Computed values

Compound, Symmetry, Theory, Formation energy [eV/atom]
CoPt(NH₃)₄(C₂O₄)₂·4H₂O, I222, r2SCAN+U+rVV10, -0.9